First-principles data

Compound; Case; Method; Remark; Result
isolated Nb⁰–Hf⁰ atom pair; lowest electronic state found, head-on collision, by centre-of-mass energy; scalar-relativistic MP2; "not checked against measurements; lacks spin-orbit coupling, which matters here; far from CCSD(T), as second order isn't enough"; "closest-approach distance at 10 eV 1.532 angstrom; closest-approach distance at 30 eV 1.373 angstrom"
isolated Be⁰–Hg⁰ atom pair; lowest electronic state found, head-on collision, by centre-of-mass energy; scalar-relativistic LDA; not checked against measurements; "closest-approach distance at 1000 eV 0.3999 angstrom; closest-approach distance at 3000 eV 0.2559 angstrom"
an isolated pair of neutral Se and Sn atoms; lowest electronic state found, head-on collision, by centre-of-mass energy; scalar-relativistic LDA; not checked against measurements; "closest-approach distance at 1000 eV 0.662 angstrom; closest-approach distance at 3000 eV 0.4694 angstrom"
isolated Ir⁰–Pb⁰ atom pair; lowest electronic state found, head-on collision, by centre-of-mass energy; scalar-relativistic Hartree-Fock; "not checked against measurements; lacks spin-orbit coupling, which matters here"; "closest-approach distance at 1 eV 2.200 angstrom; closest-approach distance at 3 eV 2.062 angstrom; closest-approach distance at 10 eV 1.849 angstrom; closest-approach distance at 30 eV 1.603 angstrom; closest-approach distance at 100 eV 1.315 angstrom"